DFT results

Crystal, Functional, Remark, Result
ErAuSn(110) (F-43m)/SiO2(01-11) (P3221), r2SCAN+rVV10 with HSE06 band edges, 4f levels left out, band offset VBM(ErAuSn) − VBM(SiO2) 5.16 eV; band offset CBM(ErAuSn) − CBM(SiO2) -2.67 eV
NiSi2(111) (Fm-3m) on top of Nb2O5(111) (C2/c), r2SCAN+rVV10, -, d_min (film–substrate) 1.71 Å; interface dipole Δ 0.232 eV